We ran HSE on Mg2TiO4 [C2] and found that its computed direct band gap is 5.08 eV and its computed E_g (with SOC) is 5.07 eV.
We ran r²SCAN on La2Rh3 [Cmce, no. 64] and found that its ΔE_f is -0.68 eV atom⁻¹.
We ran r2SCAN+rVV10 on CsCeFeSe3 [Cmcm, no. 63] and found that its D(E_F) is 0.19 per eV per atom.
We ran r²SCAN on Y4Co3Al16 [P4/mmm, no. 123] and found that its unscreened plasma frequency is 2.65 eV, its rms band velocity at the Fermi level is 4.81 ×10⁵ m/s, its electrical resistivity times electron MFP is 35.8 ×10⁻¹⁶ Ω m², its lowest Drude plasma frequency is 1.43 eV, its maximum Drude plasma frequency is 3.08 eV and its product of resistivity and electron mean free path along the most favourable axis is 27.2 ×10⁻¹⁶ Ω m².